## O on B's site beside O on N's site in free-standing monolayer h-BN
rev-vdW-DF2 results
remark: the same atoms are lower as another defect; depends on the cell's size; a lower bound, as the guest's own compounds aren't counted; not checked against measurements
E_form of the neutral defect, B-rich, O reference: O₂ gas: 0.40 eV
E_form of the neutral defect, N-rich, O reference: O₂ gas: 0.40 eV

## P on S's site in free-standing monolayer MoS2 (2H) under 4% biaxial tension
r2SCAN+rVV10 results
remark: not checked against measurements
formation energy when neutral (from black P and α-S): 1.73 eV

## Al_Sn in free-standing monolayer SnO
r2SCAN+rVV10 results
remark: not checked against measurements
neutral formation energy relative to fcc aluminum and α-Sn: -1.34 eV